At the r²SCAN on r²SCAN+rVV10 geometries level, a surface Co atom (bonded to 9 Co, and to Al of the adsorbate; 0.1 Å below the adsorbate-free surface's top heavy atom; one of 2 alike) beside the adsorbed product of the step AlCl3 → AlCl2* + Cl* on bare Co(0001) (coverage 1.19 per nm²) (remark: the product may have lower forms) shows a Bader charge of Co (ground state) of -0.63 e, a Bader charge of Co (with the core hole, counting its charge) of -0.59 e, a local spin moment of Co (ground state) of 1.55 μB, a local spin moment of Co (with the core hole) of 0.33 μB and a range of the initial-state Co 2p3/2 shifts over the like atoms (highest less lowest) of 0.08 eV.